## Y6Bi3TeSe2(010) surface (C2/m), 19.2 Å film
HSE06 results
workfunction: 3.12 eV

## CrP4, (001)-oriented film, about 11 Å thick, with As for the outermost P
r²SCAN results
remark: doubtful
magnetization M: 0.17 μ_B/atom

## Cr4Al(110) surface (I4/m), 18.1 Å film
LDA results
workfunction: 4.17 eV

## ordered Sn0.25Ge0.5Si0.25Se0.25S1.75 (P1)
PBEsol results
longitudinal sound speed in the polycrystalline material: 3.289 km/s
transverse elastic wave velocity in the polycrystal: 1.935 km/s
θD from the mean sound velocity: 219.5 K

## CaMgIn (I4/mmm), Ag substituting for Mg, 1 in 10
PBEsol results
near-Fermi-level density of states (DOS, window half-width ≈ 0.4 eV): 0.620 states/eV per atom

## MgPb4S2Se3 (R3m)
PET-OMat-S (machine-learned potential) results
frequency of the lowest Γ-point optical mode (negative values denote imaginary frequencies): 29.81 cm-1

## AgZn2AlTe4 (I-42m), Ga substituting for Al, 1 in 4
DD-r2SCANH results
calculated largest Eg near the Fermi energy: 1.999 eV
calculated energy gap between occupied and unoccupied states: 1.999 eV

## Hf4NbVGe4 (P4/m)
LDA results
calculated E_gap: 0.00 eV

## Sr2Ca2Bi2S (I4/mmm), (100) surface, 12.9 Å film
HSE06 results
conduction band minimum below the vacuum level: 2.98 eV

## La4BBrCl4 (C2/m)
HSE06 results
near-Fermi-level density of states (DOS, window half-width ≈ 0.2 eV): 0.361 states/eV per atom

## SrZn(001) surface (Pnma), 9.3 Å film
r2SCAN+D3(BJ)-ATM results
surface energy γ: 0.64 J m⁻²

## SrCaZnAs2(110) surface (Cmc21), 8.2 Å film
r2SCAN+D4 results
ionization energy: 3.28 eV

## BeZn4Se3Te2 (Imm2), Li substituting for Zn (site 2 of 4), 1 in 12
MACE-MPA-0 (machine-learned potential) results
substitution energy: -0.52 eV

## Ba3Ta2O7 (I4/mmm)
PBEsol results
elastic stiffness constant C33: 255.0 GPa
elastic stiffness constant C44: 49.55 GPa
isotropic Poisson ratio (VRH): 0.295

## Ta7Se12 (C2/m), sheet, 2 layers
r²SCAN results
workfunction: 5.51 eV

## Hf5Pd (P2/m)
r²SCAN results
cell length a: 4.908 angstrom
length of lattice vector b: 3.330 angstrom
c lattice constant: 7.960 angstrom
ρ: 13.40 g/cm^3
mean nearest-neighbor separation: 2.891 angstrom
average nearest-neighbor distance around Pd (CN = 8): 2.876 angstrom

## Ba2Ag(10-10) surface (P-3m1), 8.2 Å film
HSE06 results
workfunction: 2.29 eV

## Zn2Mo3O8 (P63mc), Ta substituting for Mo, 1 in 6
PBEsol results
remark: doubtful: this method may have relaxed the cell to another structure than the given one
cell length a: 5.797 angstrom
c lattice constant: 10.35 angstrom
average bond length at the dopant site (6 nearest neighbors): 2.027 angstrom
relative change in volume per atom: 0.729 %

## ordered Mg0.4Cd0.6S(100) surface (I-4m2), 6.1 Å film
HSE06 results
calculated E_gap: 3.07 eV

## Ru4Rh3Co5 (P3m1)
WC results
near-Fermi-level density of states (DOS, window half-width ≈ 0.4 eV): 1.232 states/eV per atom
spin polarization ratio near the Fermi energy: -2.33 %
maximum site-projected spin moment: 1.758 Bohr magnetons

## ordered Sn0.5Si3Ge1.5C2 (P1), In substituting for Si (site 1 of 6), 1 in 18
MS1 results
remark: doubtful: it includes the strain energy of another functional's geometry
substitution energy: -1.00 eV

## Bi3InS6 (Cm), Se substituting for S (site 3 of 6), 1 in 18
rVV10 results
substitution energy: 0.18 eV

## V2OH2F2 (C2/c)
PBEsol results
magnetization M: 0.57 μ_B/atom

## CmAs(001) surface (Fm-3m), 5.8 Å film
PBEsol results
remark: doubtful
spin polarization ratio near the Fermi energy: 32.36 %